DFT results

We ran PBEsol on tetragonal Ga₂TeS (No. 123) (cell parameters taken from Al₂TeS) and found that its frequency of the lowest Γ-point optical mode (negative values denote imaginary frequencies) is -124.5 1/cm.
We ran PET-OMat-S (machine-learned potential) on hexagonal Na₂CO₃ (No. 194) ((0001) in-plane biaxial strain of -1%) and found that its strain energy is 1.006 meV per atom and its half-trace of the in-plane stress tensor (compression negative) is -1.282 GPa.